Calculated properties

## monoclinic ZrO2 (space group No. 14), gallium–fluorine defect pair (Ga_Zr–F_O), S = 1/2 center of charge +1 and roughly C1 symmetry, on the O site coordinated by 3 Zr at 2.09 Å on average
PBEsol on HSE06 geometries results
remark: a lower, rearranged state exists
combined contribution of all fluorine atoms to the net spin magnetisation: 0.00 electrons
combined contribution of all gallium atoms to the net spin magnetisation: -0.01 electrons
combined contribution of all oxygen atoms to the net spin magnetisation: 1.04 electrons
combined contribution of all zirconium atoms to the net spin magnetisation: -0.03 electrons

## tetragonal HfSiO4 (space group No. 141), vacancy–fluorine defect pair (V_O–F_O), net charge 0, electron spin 1/2, roughly Cs local symmetry
DD-PBE0 on HSE06 geometries results
remark: this charge is never the stable one
combined contribution of all fluorine atoms to the net spin magnetisation: 0.07 electrons
combined contribution of all hafnium atoms to the net spin magnetisation: 0.26 electrons
combined contribution of all oxygen atoms to the net spin magnetisation: 0.24 electrons
combined contribution of all silicon atoms to the net spin magnetisation: 0.44 electrons

## diamond-cubic Ge (space group No. 227), fluorine–vacancy defect pair (F_i–V_Ge), S = 1/2 center of roughly Cs symmetry in charge state 0, lattice constants from experiment
DFT-HSE06 results
remark: sensitive to the k-mesh
combined contribution of all fluorine atoms to the net spin magnetisation: 0.04 electrons
combined contribution of all germanium atoms to the net spin magnetisation: 0.96 electrons

## β-Ga2O3, iron–fluorine defect pair (Fe_Ga–F_O), charge 0, spin 2, on the O site with 3 Ga at a mean 1.91 Å and the Ga site with 6 O at a mean 2.00 Å, about C1 symmetry
DD-PBE0 on HSE06 geometries results
combined contribution of all fluorine atoms to the net spin magnetisation: 0.03 electrons
combined contribution of all iron atoms to the net spin magnetisation: 3.71 electrons
combined contribution of all gallium atoms to the net spin magnetisation: 0.02 electrons
combined contribution of all oxygen atoms to the net spin magnetisation: 0.25 electrons

## hexagonal La2O3, vacancy–fluorine defect pair (V_O–F_O), charge -3, spin 1, on the O site with 6 La at a mean 2.73 Å and the O site with 4 La at a mean 2.39 Å, about C1 symmetry
PBEsol on HSE06 geometries results
remark: the ground state is unsure
combined contribution of all fluorine atoms to the net spin magnetisation: 0.06 electrons
combined contribution of all lanthanum atoms to the net spin magnetisation: 1.35 electrons
combined contribution of all oxygen atoms to the net spin magnetisation: 0.59 electrons

## cubic MgO (space group No. 225), vacancy–fluorine defect pair (V_Mg–F_O), charge state +2, total spin 3/2, approximate point group C2v
r2SCAN on HSE06 geometries results
remark: HSE06, which gave the structure, may spread the hole too far
combined contribution of all fluorine atoms to the net spin magnetisation: 0.00 electrons
combined contribution of all magnesium atoms to the net spin magnetisation: -0.07 electrons
combined contribution of all oxygen atoms to the net spin magnetisation: 3.07 electrons

## ferroelectric orthorhombic HfO2, magnesium–fluorine defect pair (Mg_Hf–F_O), S = 1/2 center of charge 0 and roughly C1 symmetry, on the O site coordinated by 3 Hf at 2.10 Å on average
PBEsol on HSE06 geometries results
remark: this charge is never the stable one; the electron may be partly the host's own
combined contribution of all fluorine atoms to the net spin magnetisation: 0.00 electrons
combined contribution of all hafnium atoms to the net spin magnetisation: -0.02 electrons
combined contribution of all magnesium atoms to the net spin magnetisation: 0.00 electrons
combined contribution of all oxygen atoms to the net spin magnetisation: 1.03 electrons

## low quartz (SiO2), fluorine–sulfur defect pair (F_i–S_O), spin-1/2 center with charge 0 and roughly C1 symmetry
DFT-HSE06 results
combined contribution of all fluorine atoms to the net spin magnetisation: 0.00 electrons
combined contribution of all oxygen atoms to the net spin magnetisation: 0.16 electrons
combined contribution of all sulfur atoms to the net spin magnetisation: 0.83 electrons
combined contribution of all silicon atoms to the net spin magnetisation: 0.01 electrons